Calculated properties

(1-10)-oriented Lu17Al6CrO36 surface (P1) / r2SCAN (remark: may be polar) / surface energy γ 1.70 J/m2
(0001)-oriented Zn16Ge15SiO48 surface (R3) / r2SCAN / surface energy γ 0.61 J/m2
La2Ni2O5 (C2/c), (011) surface / the study of adsorption in HSE06 (starting from r²SCAN's structures) / OH adsorption energy (HSE06) 0.34 eV
RuZn15Sn16Sb32 (P-4) / PBEsol / bulk modulus K 47 GPa
Sr8As5I (I-4) / HSE06 / calculated band gap E_g 2.13 eV
BaPbI4 (C2/m) / r²SCAN+rVV10 / mean atomic volume 46.8 Å^3/atom
pure-silica zeolite A (SiO2), sulfur on the silicon site / the study of a defect (r²SCAN, against HSE06's band edges) / defect formation energy at mid-gap under the most favorable growth conditions 2.81 eV
Sc6Ru5In (Immm) / r2SCAN / bulk modulus K 137 GPa